crystal & symmetry & system & functional & mean outward shift of the defect site's first shell of neighbours [Å] & largest shift of a host atom [Å] \\
\hline
PbGeC2 & P3m1 & Vac_Ge (q = 0) center (site 2 of 2), 32-site supercell & PBEsol & 0.254 & 0.406 \\
LiAu2 intermetallic & P-3m1 & Vac_Au (q = 0) center, 27-atom supercell under +1.2% (0001) biaxial strain ({111} of the parent cubic lattice) & PBEsol & -0.037 & 0.055 \\
GeBi2Te4 & R-3m & Vac_Bi (q = 0) center, 28-site supercell & rVV10 & -0.040 & 0.275 \\
tantalum niobium nitride (TaNb2N3) & P-6m2 & Nb_Ta (q = 0) center, 24-site supercell & PBE & 0.011 & 0.012 \\
Si5Ge7N16 & P1 & neutral N vacancy (site 15 of 16), 28-atom cell & PBE & -0.102 & 0.238 \\
ordered InP0.5Sb0.5 & P3m1 & Vac_In (q = 0) center (next to 1 P and 3 Sb), 36-site supercell & PBEsol & -0.517 & 0.599 \\
Ge7Si3 & Cm & neutral Si vacancy (site 3 of 3), 30-atom cell & PBEsol & -0.364 & 0.666 \\
2H-ScCuO2 & P63/mmc & Vac_Cu (q = 0) center, 32-site supercell & PBE & 0.102 & 0.102 \\
zirconium tantalum niobium nitride (Zr2TaNbN4) & P-6m2 & Ta_Nb (q = 0) center, 32-site supercell & PBE & -0.013 & 0.014 \\
GaAl3N2As2 & R3m & As_Al (q = 0) center (site 3 of 3), 32-site supercell & PBEsol & 0.252 & 0.253 \\
ceria (cerium dioxide) & - & Vac_Ce (q = 0) center, 24-site supercell & PBE & 0.116 & 0.116 \\
thorium cobalt silicide (ThCoSi3) & I4mm & Th_Co (q = 0) center, 25-site supercell & r²SCAN & 0.339 & 0.995 \\
Na2ClBr & R-3m & neutral Na vacancy, 28-atom cell & LDA & 0.058 & 0.132 \\
Ge3Br2I4 & P-3m1 & Vac_I (q = 0) center (site 2 of 2), 36-site supercell & rev-vdW-DF2 & -0.201 & 0.253 \\
ordered Sn0.25Ge0.375Si0.375 & Pm & Ge_Sn (q = 0) center (site 1 of 2), 32-site supercell & r²SCAN & -0.139 & 0.142 \\
Ti2Zr3Al intermetallic & R32 & Vac_Ti (q = 0) center, 24-site supercell & PBEsol & 0.002 & 0.346 \\